First-principles data

Compound, Symmetry, Case, Functional, Remark, Result
polar orthorhombic (Pca21) ZrO2, -, "single-domain (101) epitaxial film at +1% in-plane biaxial strain, 1 ∥ long axis, 3 ∥ polarization defined relative to the fluorite phase", DFT-r2SCAN, not checked against measurements, C44 82 GPa; C55 76 GPa; C66 113 GPa
WO3, P21/c, "P on W's site, with the pure elements as reservoirs", rev-vdW-DF2 with HSE06 band edges, not checked against measurements, midgap formation energy 3.82 eV; thermodynamically stable charge state at E_F = E_VBM + E_g/2 2 e
diamond cubic silicon, "Fd-3m, cubic", "tin–nitrogen complex (Sn_{Si}–N_{Si}), charge 0, spin 1/2, about C3v symmetry, nucleus: Si with 3 Si at 2.33 to 2.34 Å and 1 Sn at 2.54 Å, 2.54 Å from the atom with the most spin, mean of 3 alike", PBEsol on HSE06 geometries, the isotropic part lacks core polarization, isotropic part of the ²⁹Si hyperfine tensor -1.15 MHz; ²⁹Si anisotropic hyperfine parameter b (with A∥ = a + 2b) -2.70 MHz
bare TiN(100), -, "N atom (bonded to 2 C) of intact adsorbed 1,2,4-triazole, coverage 0.86 per nm²", RPBE ΔSCF on r2SCAN+rVV10 geometries, "not checked against measurements; a charge-transfer final state, so the main line may lie higher", "core-level N 1s binding-energy shift (relative to N bonded to 2 C in gaseous triazole, after adding the adsorbate-free surface's work function) -2.62 eV"